Computed values

crystal & symmetry & case & functional & remark & result \\
\hline
Nb$_{2}$Cr$_{2}$CN (110) & P4mm & 8.6 Å thin film & r2SCAN & - & average DOS within approximately ±0.2 eV of the Fermi level 0.552 states/eV per atom \\
SiTiN$_{2}$ (11-20) & R-3m & 4.2 Å thin film & LDA & - & average DOS within approximately ±0.2 eV of the Fermi level 0.546 states/eV per atom \\
AuSn & - & (10-10)-oriented film, ~8 Å thick, outermost Sn replaced by Ag & revPBE & - & average DOS within approximately ±0.2 eV of the Fermi level 0.410 states/eV per atom \\
Ru3Ir & Imm2 & (100) surface, 5.4 Å film & PBE & - & average DOS within approximately ±0.2 eV of the Fermi level 1.496 states/eV per atom \\
AlCu & - & (100) film, about 11 Å thick & r2SCAN & doubtful & average DOS within approximately ±0.2 eV of the Fermi level 0.351 states/eV per atom \\
Li$_{2}$MnCoAs$_{2}$ (001) & P-4m2 & 12.4 Å thin film & PBE & doubtful & average DOS within approximately ±0.2 eV of the Fermi level 0.552 states/eV per atom; spin polarisation in the vicinity of the Fermi level -3.66 %; highest spin magnetic moment among all atomic sites 2.468 Bohr magnetons \\
ordered Hf$_{0.5}$Zr$_{0.5}$H$_{2}$ (010) & C2/m & 7.0 Å thin film & PBEsol & - & average DOS within approximately ±0.2 eV of the Fermi level 0.333 states/eV per atom \\
rock salt indium nitride (110) & - & 11.5 Å thin film & LDA & - & average DOS within approximately ±0.2 eV of the Fermi level 0.178 states/eV per atom \\
Ta$_{2}$VC$_{3}$ & Immm & - & r2SCAN & - & average DOS within approximately ±0.2 eV of the Fermi level 0.426 states/eV per atom \\
PbSnNF & Pmm2 & 2D sheet, N = 3 layers & rev-vdW-DF2 & - & average DOS within approximately ±0.2 eV of the Fermi level 0.276 states/eV per atom \\
titanium aluminide (TiAl) & P-3m1 & (10-10) facet, 5.1 Å thin film & PBEsol & - & average DOS within approximately ±0.2 eV of the Fermi level 1.277 states/eV per atom \\
ordered TiSi$_{0.5}$Ge$_{0.5}$ & Pmn2$_{1}$ & - & LDA (VWN) & - & average DOS within approximately ±0.2 eV of the Fermi level 0.321 states/eV per atom \\